Calculated properties

* MnFe4Al3 [P4/mmm, #123]: LDA (remark: doubtful) volume 10.8 Å³/atom
* RbK4CuBi2 [R-3m, #166]: PBEsol+D3 hole mass (harmonic mean over directions) 0.669 m_e, elastic constant C11 32.76 GPa, elastic constant C12 12.55 GPa, elastic constant C13 5.10 GPa, elastic constant C33 40.84 GPa